Calculated properties

compound & space group & system & method & remark & ΔE_f [eV atom⁻¹] \\
\hline
ScVSiGe & Pm, monoclinic & 1:1 superlattice & r²SCAN & doubtful: it includes the strain energy of another functional's geometry & -0.55 \\
MnFeCo2 & Immm & - & GGA-PBEsol & doubtful: it includes the strain energy of another functional's geometry & 0.10 \\
cubic Laves phase HfZn2 & - & - & GGA-PBEsol & doubtful: it includes the strain energy of another functional's geometry & -0.23 \\
NbWSe2S2 & P-6m2 & 2 + 2 superlattice & GGA-PBE & doubtful: it includes the strain energy of another functional's geometry & -0.80 \\
ordered Si0.5Ge0.5S2 & Pccm, orthorhombic & 1:1 superlattice & r2SCAN+rVV10 & doubtful: it includes the strain energy of another functional's geometry & -0.61 \\
MnFeNi2Ge2 & P-6m2, hexagonal & 2:2 superlattice & GGA-PBE & - & -0.19 \\
VTaC2 & R-3m & - & GGA-PBEsol & doubtful: it includes the strain energy of another functional's geometry & -0.62 \\
L12 Fe3Pt & Pm-3m, cubic & - & GGA-PBEsol & - & -0.04 \\